Q: What does RPBE give for Si diffusion along the coincidence interface of Ru(0001) with Si-terminated 3C-SiC(111) (domain-matched at 4:3 surface unit cells, 30° twist, SiC carrying strains of 1.4% and 1.4%) (remark: the same calculation in r2SCAN missed its lab check; an idealized interface)?
A: The E$_{m}$ of the substitutional Si–Ru vacancy pair along [2-1-10] is 1.15 eV, the E$_{m}$ of the substitutional Si–Ru vacancy pair along [01-10] is 1.15 eV, the E$_{m}$(Si_i) along [2-1-10], interstitial or interstitialcy is 1.26 eV and the E$_{m}$(Si_i) along [01-10], interstitial or interstitialcy is 1.26 eV.